Simulation summary

| compound | space group | functional | density of states within about 0.4 eV of the Fermi energy [states/eV per atom] |
|---|---|---|---|
| BaRhPd2Ga4 | R-3m | HSE06 | 0.350 |